First-principles data

Calculations on trigonal Ba2BrH3 [#164] with DFT (PBEsol) yield a calculated largest E_g near the Fermi energy of 1.946 eV and a calculated electronic gap between occupied and empty levels of 1.946 eV. Calculations on orthorhombic AlN4Sc2Y [#65] with HSE06 hybrid DFT yield a calculated largest E_g near the Fermi energy of 1.203 eV and a calculated electronic gap between occupied and empty levels of 1.203 eV. With HSE06 hybrid DFT, we obtain for a neutral In vacancy (next to 1 N) in In5NAs4 [I-4] (30-atom cell) a calculated largest E_g near the Fermi energy of 0.224 eV and a calculated electronic gap between occupied and empty levels of 0.000 eV. When undoped CdIn2Se4 (phase not stated) is measured, the band gap is 1.55 eV (298 K). Calculations on Pb substituting for In (site 2 of 2) in CdIn2Se4 [Fmm2] (1 in 8) with r2SCAN+rVV10 yield a calculated largest E_g near the Fermi energy of 0.388 eV and a calculated electronic gap between occupied and empty levels of 0.000 eV.